Calculated properties

Crystal, Case, Method, Remark, Mixing enthalpy ΔH_mix with respect to MoS2 and MoSe2 in the same 2D structure [meV atom⁻¹]
MoSeS, free-standing 2D crystal, PET-OMat-S (machine-learned potential), doubtful: the cell and its end members may not have kept one structure, -2.875
Mo3SeS5, sheet, GFN1-xTB (tight binding), doubtful: the cell and its end members may not have kept one structure, -5.044